Simulation summary

B4C in Cm, Se_C, Wyckoff 2a site, 6-fold coordinated by B, mean neighbour distance 1.74 Å
functional: r2SCAN
Bader charge on Se for defect charge state q = +2: -0.94 e
Bader charge on Se for defect charge state q = 0: -0.90 e
Bader charge on Se for defect charge state q = -2: -0.82 e

polar orthorhombic ZrO2 (space group Pca2₁), film constrained in plane to the (101) net of the polar phase, biaxially strained by -2%, in its own energetically favored orientation
functional: PBEsol
remark: not checked against measurements
energy referenced to the polar Pca21 film: 0.0 meV per formula unit

amorphous In-Ga-Zn oxide (In:Ga:Zn = 2:3:1), O atom (bonded to 2 In and 2 Ga at 1.93 to 2.39 Å), defect-free, quenched sample 3
functional: r²SCAN with semicore states
remark: such values missed their lab check; a learned potential made the glass
¹⁷O C_Q: 2.18 MHz

(0001)-oriented beta-Si3N4 with surface concentrations of 6.0 NH2/nm2 and 6.0 NH/nm2, reaction N-H* + Sn(tBu)(NMe2)3 → N-Sn(tBu)(NMe2)2* + HNMe2 (first ligand exchange), 1.50 nm² supercell
functional: r²SCAN+rVV10
remark: this method missed its lab check on barriers
intrinsic activation energy (adsorbed state to transition state): 1.22 eV
TS energy relative to isolated reactants: 0.20 eV
reverse barrier from the adsorbed products: 0.29 eV